DFT results

At the GGA-PBE level, a Ga(Ru) center in RuO2 (ruthenium oxide) (P42/mnm) (1/8 substitution) (remark: doubtful: it includes the strain energy of another functional's geometry) shows an energy of substitution of -1.0 eV. According to PET-OMat-S+D3(BJ) (machine-learned potential), an Ag(Zn) center in ScZnAlO4 (R3m) (1/4 substitution) has an energy of substitution of 4.0 eV. At the GGA-PBE level, a Si(Al) center in TiTaAlC (P-3m1) (1/8 substitution) (remark: doubtful) shows an energy of substitution of -0.1 eV. At the TPSS level, a Ge(Ga) center (6-fold site) in Mg2Ga3AlO8 (Imm2) (1/6 substitution) (remark: doubtful: it includes the strain energy of another functional's geometry) shows an energy of substitution of 2.4 eV. According to r2SCAN+SOC, Sn substituting for In in Y3InN4 (I4/mmm) (1 in 4) (remark: doubtful: it includes the strain energy of another functional's geometry) has an energy of substitution of 1.0 eV. At the PET-OMat-S (machine-learned potential) level, a Ge(Al) center in zinc-blende aluminium phosphide (F-43m) (1/16 substitution) shows an energy of substitution of 1.4 eV. According to r²SCAN, a Mn(Ti) center in TiTaW2Mo4 (R-3m) (1/4 substitution) (remark: doubtful: it includes the strain energy of another functional's geometry) has an energy of substitution of 1.4 eV. According to GGA-PBEsol, a Si(B) center in wurtzite boron nitride (1/18 substitution) (remark: doubtful) has an energy of substitution of 5.7 eV. At the MACE-MPA-0+D3(BJ) (machine-learned potential) level, a Ge(Sb) center in BiSbTe3 (R3m) (1/7 substitution) shows an energy of substitution of 0.1 eV. At the r2SCAN+rVV10 level, S substituting for Br in SrHBr (P4/nmm) (1 in 16) shows an energy of substitution of 2.5 eV. According to GGA-PBEsol, a Zn(Au) center in purple plague (AuAl2) (1/16 substitution) (remark: doubtful) has an energy of substitution of 1.3 eV. At the GGA-PBEsol level, an In(Sn) center in SnSi5Ge6 (P3m1) (1/4 substitution) shows an energy of substitution of 0.1 eV. At the MACE-MPA-0 (machine-learned potential) level, a P(Se) center (next to 1 Mg and 3 Zn) in ordered Mg0.5Zn0.5Se (P3m1) (doped at 1 in 18, biaxially strained by -0.8% in the (0001) plane) shows an energy of substitution of 1.5 eV. According to PET-OMAD-S (machine-learned potential), Zn substituting for Al in AlGa3Sb4 (P-43m) (1 in 4) has an energy of substitution of 0.4 eV. According to rev-vdW-DF2, Sb substituting for Bi (site 1 of 3) in nevskite (BiSe) (P-3m1) (1 in 18) has an energy of substitution of 0.0 eV. At the AM05 level, an I(Te) center (site 2 of 5) in In7Te10 (R32) (1/20 substitution) (remark: doubtful: it includes the strain energy of another functional's geometry) shows an energy of substitution of 0.2 eV. At the GGA-PBEsol level, a Ge(Si) center in β-YDS (C2/m) (1/6 substitution) shows an energy of substitution of 3.6 eV. According to PET-OMAD-S (machine-learned potential), an Ag(Au) center in Mg5Au (R32) (1/4 substitution) has an energy of substitution of 0.8 eV. According to MACE-MPA-0 (machine-learned potential), a Mg(In) center in InGaAl2Sb4 (P1) (1/4 substitution) has an energy of substitution of -0.2 eV. According to PET-OMat-S (machine-learned potential), an Ag(Fe) center in FeIn2S4 (iron thioindate) (I41/amd) (1/4 substitution) has an energy of substitution of 0.0 eV. At the WC level, a N(O) center (2-fold site) in TiO2 (titania) (Pnma) (1/16 substitution) (remark: doubtful: it includes the strain energy of another functional's geometry) shows an energy of substitution of 5.0 eV. According to PBE+D3(BJ), a Sb(Sn) center in ordered Sn0.5Si0.5O2 (Cmmm) (1/4 substitution) (remark: doubtful: it includes the strain energy of another functional's geometry) has an energy of substitution of 2.2 eV. According to LDA, Lu substituting for La in LaY3Se4 (Pm-3m) (1 in 4) has an energy of substitution of 0.2 eV. At the PBEsol+D3 level, an In(Ge) center (site 3 of 4) in Ge2SiN4 (Pm) (1/12 substitution) (remark: doubtful: it includes the strain energy of another functional's geometry) shows an energy of substitution of 2.6 eV.